otherwise H-covered Si(001)-2×1 with rebonded SB steps, reaction GeH3SiH3(g) → GeH3* + SiH3* (dissociative adsorption) at two neighbouring rebonded atoms at a step's foot (bare Si and bare Si), 4.73 nm² cell / r2SCAN+rVV10 (remark: other bonds change too; the product isn't quite the equation's) / ZPE correction to the reaction energy, separated reactants → product -0.01 eV
bare W(110), reaction MoO2Cl2 → MoO2Cl* + Cl* (dissociative adsorption), 1.13 nm² cell / r2SCAN+rVV10 / ZPE correction to the reaction energy, separated reactants → product 0.02 eV